Computed values

## CrCu4 (I4/m)
MACE-MPA-0 (machine-learned potential) results
compression modulus: 124 GPa